Computed values

[rev-vdW-DF2] TiPt2S3Se3 (P3m1), biaxial ε_∥ = -0.8%, (0001) plane: DOS near E_F (about ±0.2 eV) = 0.170 states/eV per atom, E(ε) − E(0) = 1.244 meV/atom, mean in-plane stress (negative in compression) = -1.196 GPa
[rVV10] MnPt2Al (Cmmm), biaxial ε_∥ = +1%, (010) plane (remark: not the ground state): DOS near E_F (about ±0.2 eV) = 0.476 states/eV per atom, avg. Fermi velocity v_F = 4.396 10⁵ m/s, electron spin polarization in an energy window around E_F = -8.72 %, largest local magnetic moment (spin contribution) = 3.797 μB, μ_orb of the most magnetic element = 0.055 μB, E(ε) − E(0) = 1.817 meV/atom
[rMS-RPBEl] Sr2PtCd (R3m): DOS near E_F (about ±0.2 eV) = 0.603 states/eV per atom
[DFT-PBEsol] ordered BaSn1.5Ge0.5 (Imm2): DOS near E_F (about ±0.2 eV) = 0.492 states/eV per atom
[HISS+SOC] Mo6IrRh (Pm-3): DOS near E_F (about ±0.2 eV) = 0.674 states/eV per atom
[DFT (LDA)] MoRuSi (P-6m2): DOS near E_F (about ±0.2 eV) = 0.364 states/eV per atom, avg. Fermi velocity v_F = 5.411 10⁵ m/s
[DFT-r2SCAN] Ni3AgSb2Bi (Cm): DOS near E_F (about ±0.2 eV) = 0.417 states/eV per atom
[DFT-HSE06] Zr3In2Ga (P4/mmm): DOS near E_F (about ±0.2 eV) = 0.530 states/eV per atom, Hill-averaged shear modulus G_H = 58.68 GPa, E_VRH = 148.5 GPa, elastic stiffness c11 = 180.1 GPa, elastic stiffness c12 = 68.55 GPa, elastic stiffness c13 = 70.82 GPa
[AM05] AgCu2 (Cmcm): DOS near E_F (about ±0.2 eV) = 0.312 states/eV per atom
[DFT-PBEsol] FePd6Sb (P4/mmm), biaxial ε_∥ = +3%, (001) plane: DOS near E_F (about ±0.2 eV) = 0.680 states/eV per atom, electron spin polarization in an energy window around E_F = -35.57 %, largest local magnetic moment (spin contribution) = 3.433 μB, E(ε) − E(0) = 14.59 meV/atom, mean in-plane stress (negative in compression) = 4.730 GPa
[DFT (LDA)] Ni2CuIn5 (Imm2): DOS near E_F (about ±0.2 eV) = 0.455 states/eV per atom
[BEEF-vdW] Ag8Pb (I4/mmm) (remark: doubtful: the k-mesh, or the interpolation on it, may be too coarse): DOS near E_F (about ±0.2 eV) = 0.241 states/eV per atom
[vdW-DF3-opt1] AgCo3Al4 (P4/mmm): DOS near E_F (about ±0.2 eV) = 0.482 states/eV per atom
[DFT-HSE06] Ta4ZrFe5 (P4/mmm), at 6 GPa: DOS near E_F (about ±0.2 eV) = 0.532 states/eV per atom, electron spin polarization in an energy window around E_F = 20.77 %, largest local magnetic moment (spin contribution) = 2.478 μB
[DFT-PBEsol] Au2In (P6_3/mmc): DOS near E_F (about ±0.2 eV) = 0.247 states/eV per atom
[DFT-r2SCAN] LiTiPb2O6 (R3): DOS near E_F (about ±0.2 eV) = 0.274 states/eV per atom